Computed values

r2SCAN+rVV10 on rescaled rev-vdW-DF2 geometries gives As in place of one Si atom 2.5 Å below the Si-terminated tetragonal WSi2(112) surface (remark: the same calculation in rev-vdW-DF2 missed its lab check on pure metals) a substitution energy (As taken from gaseous AsH3 minus 3/2 H2, Si returned to solid Si) of 0.27 eV and a segregation energy (from the like site 4.4 Å deep, negative if this site is favored) of 0.13 eV.
harmonic transition-state theory on optB88-vdW//rev-vdW-DF2 gives the reaction Ru(cyclo[C(C(CH3)2)CHCHC(CH3)CHCH])(chd)* → Ru(chd)* + cyclo[C(C(CH3)2)CHCHC(CH3)CHCH]* on Ru(0001) (chd: 1,3-cyclohexadiene) (remark: the same calculation in rev-vdW-DF2 missed its lab check on barriers; the path may not begin at the reactant's pose; no saddle was found on the path) a log10 of the backward rate constant in s⁻¹ (300 °C, per site at unit coverages) of 4.3.
rev-vdW-DF2 predicts that the CH₂CH(CH₂)O/Mo(321) adsorption system has a net Bader charge on the adsorbate of -1.43 e, a work function change on adsorption (one adsorbate per 1.11 nm²) of -0.28 eV and a highest harmonic wavenumber of the adsorbate of 2977 cm-1.
HSE06 gives hydrogen interstitial defect in a-Ga-Zn-O, Ga/Zn = 1/1 (remark: a learned potential made the glass; probably too shallow; leaves out levels buried in the valence band) a standard deviation over sites of the filled Kohn-Sham level of H (charge -1) of 0.23 eV.
ωB97M-V//ωB97X-D3(BJ) gives the dissociation of MgClBr into MgBr and Cl in the gas phase (remark: not checked against measurements) a bond dissociation energy at 0 K of 4.78 eV.
r2SCAN with HSE06 band edges predicts that Si substituting for Se (Si_{Se}) in zinc-blende ZnSe (at the chemical-potential limit giving the lowest formation energy, Δμ(Si) = 0 eV, Δμ(Se) = -1.7 eV (elemental references)) (remark: not checked against measurements) has a formation energy with Fermi level at valence band top (charge +3) of 1.59 eV, a formation energy with Fermi level at valence band top (charge +2) of 1.78 eV, a formation energy with Fermi level at valence band top (charge +1) of 2.12 eV, a formation energy with Fermi level at valence band top (charge 0) of 2.61 eV and a formation energy with Fermi level at valence band top (charge -2) of 5.73 eV.
r2SCAN+rVV10 with PBEsol's Born charges and ε∞ gives Ca-substituted perovskite SrTiO₃ (4 Ca on Sr sites per 8 formula units) (one quasi-random cell, (110) film at +2% biaxial strain, space group P1, pseudocubic axes a ≤ b, single domain at 0 K and fixed strain) (remark: this method missed its lab check; the perovskite cell's tilts and polarity may come from its cation order; for one orientation of the dopants; the cell is polar, so this may be a frozen ferroelectric's response; r2SCAN+rVV10 missed a lab check of how strain shifts anatase's soft mode; omits the quantum motion that keeps real SrTiO3 non-polar) a polarization induced by 1 MV/cm (normal to the film, in the softer sense) of 11.46 μC/cm² and an energy density stored at 1 MV/cm (normal to the film, in the softer sense) of 6.31 J/cm³.
r²SCAN predicts that a nitrogen–boron divacancy (V_{N}–V_{B}) in hexagonal boron nitride (experimental lattice constants, q = 0) has a Bader charge of B (mean over 2 atoms 3.4 Å from the defect's centre) of 2.22 e, a Bader charge of B (one atom 3.7 Å from the defect's centre) of 2.23 e, a Bader charge of N (one atom 3.8 Å from the defect's centre) of -2.23 e, a Bader charge of B (one atom 3.8 Å from the defect's centre) of 2.20 e and a Bader charge of B (one atom 3.9 Å from the defect's centre) of 2.20 e.
r²SCAN predicts that wurtzite AlN with Ca on 25% of the cation sites and Hf on 25% of the cation sites (stress-free, one quasi-random Al24Ca12Hf12N48 cell) has a static permittivity perpendicular to c (at fixed strain) of 10.38 and a static permittivity along c (at fixed strain) of 13.94.
ωB97M-V/SMD//B3LYP-D4 with 12 explicit outer waters gives the aqueous equilibrium [Mn(OH)3(H2O)2]⁻ ⇌ [Mn(OH)4]²⁻ + H2O + H⁺ (remark: this method missed its lab check; the method's mean absolute error on like measurements is 1.6 log units) a pKa at 25 °C of 13.8 and a standard Gibbs energy of reaction at 25 °C of 78.8 kJ/mol.
optB88-vdW//r2SCAN+rVV10 gives trichloro(cyclopentadienyl)hafnium adsorbed on a full inhibitor layer of (dimethylamino)trimethylsilane (bound by SiMe3(NMe2) → SiC5H14N* + ½ H2; 2.0 per nm²), less one molecule per cell, on clean tungsten (110) surface (simulation cell cross-section 1.48 nm²) (remark: not checked against measurements) a molecular adsorption energy (negative if bound) of -2.79 eV.
HSE06 predicts that Pb substituting for In (Pb_{In}) in bixbyite indium(III) oxide (global-minimum configuration found for each charge state) (remark: not checked against measurements) has a relaxation volume (charge +1, Fermi level at the valence band top) of 2.7 Å³, a relaxation volume (charge +1, Fermi level at the conduction band bottom) of 8.7 Å³, a slope of the formation energy with tensile biaxial strain in the (001) plane (charge +1, Fermi level at the valence band top, minimum over orientations) of -31 meV/%, a slope of the formation energy with tensile biaxial strain in the (001) plane (charge +1, Fermi level at the valence band top, maximum over orientations) of -29 meV/%, a slope of the formation energy with tensile strain under uniaxial stress along [110] (charge +1, Fermi level at the valence band top, minimum over orientations) of -16 meV/% and a slope of the formation energy with tensile strain under uniaxial stress along [110] (charge +1, Fermi level at the valence band top, maximum over orientations) of -5 meV/%.
RPBE gives a Cr-vacancy complex (V_{Rh}–Cr_{Rh}) in rhodium metal (Rh) [#225] (minimum-energy geometry along the jump path) (remark: the same calculation in PBEsol missed its lab check) a relaxation volume of -6.1 Å³.
ωB97M-V//ωB97X-D3(BJ) gives gaseous TiCl(NMe2) (name: chloro(dimethylamido)titanium) (remark: not checked against measurements; a ground state's spin is unsure) an adiabatic electron affinity of 0.79 eV and an anion vertical detachment energy of 0.82 eV.
r2SCAN+rVV10 gives a freestanding ZrO₂ membrane with (211) faces and 5 cation layers, derived from the antipolar orthorhombic Pbca polymorph (indexing cell 10.1 Å × 5.3 Å × 5.1 Å, H₂O uptake of 4 per 91 Å² per side) (remark: not checked against measurements; sensitive to the arrangement of H; the k-mesh can miss a band edge) an electron affinity (from the bulk band edge, mean of both faces) of 2.08 eV.
DD-r2SCAN predicts that Au substituting for Mg (Au_{Mg}) in B1 magnesia (global-minimum configuration found for each charge state) (remark: the spin is unsure; the supercell may bias an open shell's anisotropy; not checked against measurements) has a slope of the formation energy with tensile biaxial strain in the (001) plane (charge +1, Fermi level at the valence band top) of -113 meV/% and a slope of the formation energy with tensile strain under uniaxial stress along [110] (charge +1, Fermi level at the valence band top) of -53 meV/%.
r2SCAN on r2SCAN+rVV10 geometries predicts that an N atom (in CH5AlN; bonded to 2 H and Al; accepting an H bond from O) of the adsorbed product of the step O-AlMe2* + NH3 → O-AlMe(NH2)* + CH4 (earlier: AlMe3 monomer binds at O-H and loses Me as CH4) on low-cristobalite SiO₂ (101) facet terminated by single silanols at 4.9/nm² (adsorbed at an areal density of 0.61/nm²) (remark: the product may have lower forms) has a Bader charge of N (ground state) of -1.56 e, a Bader charge of N (with the core hole, counting its charge) of -1.34 e and an adsorbate's gain of Bader electrons with the core hole (which overstates the charge transfer) of 0.15.
r2SCAN + Boltzmann transport with a constant relaxation time gives the Hf-Rh-In compound Hf₅Rh₂In₄ [#55] (relaxed using the r2SCAN functional, c the shortest axis and b the longest) (remark: this method missed its lab check on Hall coefficients for a constant mean free path; the mean Hall coefficient's sign depends on the scattering that is assumed; may not be converged; so anisotropic that a polycrystal's value can lie far from the mean) an ordinary weak-field Hall coefficient at 295 K (negative if electron-like) (field along a) of -2.53 ×10⁻¹⁰ m³/C, an ordinary weak-field Hall coefficient at 295 K (negative if electron-like) (field along b) of -1.57 ×10⁻¹⁰ m³/C, an ordinary weak-field Hall coefficient at 295 K (negative if electron-like) (field along c) of 6.78 ×10⁻¹⁰ m³/C and an ordinary weak-field Hall coefficient at 295 K (negative if electron-like) (averaged over directions) of 0.893 ×10⁻¹⁰ m³/C.
ωB97M-V//ωB97X-D3(BJ) gives gaseous BH2(CF3) (name: (trifluoromethyl)borane) a change in the cation's energy on relaxing from the neutral's geometry of -1.30 eV and a change in the anion's energy on relaxing from the neutral's geometry of -0.21 eV.
r2SCAN-D4//ωB97X-D3(BJ) predicts that the dissociation of IrO₂F₂ into IrOF₂ and O in the gas phase (remark: not checked against measurements) has a bond dissociation energy at 0 K of 3.73 eV.
r2SCAN + Kubo-Greenwood on PBEsol geometries predicts that randomly distributed Co_Al substitutional defects in cobalt aluminide (CoAl) [#221] (11.8 per 100 lattice sites, i.e. 24% of the Al sublattice, ferromagnetic initialization, static lattice, directionally averaged) (remark: not checked against measurements; functionals differ widely on it; this functional tends to overestimate metals' moments) has a residual resistivity of one spin channel alone (spin parallel to the starting moments) of 51 μΩ cm and a residual resistivity of one spin channel alone (spin antiparallel to the starting moments) of 2000 μΩ cm.
HSE06 predicts that interstitial H near the interface of pseudomorphic Al0.25Ga0.75N on GaN(0001) (0.1 Å into the Al0.25Ga0.75N from interface 2, the N face, (000-1), of GaN against Al0.25Ga0.75N, bonded to 1 Ga + 1 N at charge +1, bonded to 1 Al + 2 Ga at charge -1) (remark: one site in one model; this method missed its lab check) has an isotropic H-1 hyperfine coupling of the atom with the most spin (charge state 0) of 1187.8 MHz.
ωB97M-V//ωB97X-D3(BJ) predicts that gaseous ZrOI (name: iodooxozirconium) (remark: not checked against measurements; spin-contaminated; probably a little low, as the bonds to iodine come out too short) has a vertical electron affinity of 1.51 eV and an anion vertical detachment energy of 1.63 eV.
ωB97M-V/SMD//B3LYP-D4 with no outer waters gives [Pb(C₂H₄O₇P₂)(H₂O)]²⁻(aq) (distorted pyramidal, with the ion at the apex, singlet, ligand bound by 3 phosphoryl O, protonated at alcohol O; ligand, in any protonation state: 1-hydroxyethane-1,1-diphosphonate) a HOMO energy of -9.209 eV, a LUMO energy (may be a diffuse state) of 0.918 eV, a continuum solvation energy of -913.7 kJ/mol and a dipole moment (about the center of mass) of 22.94 D.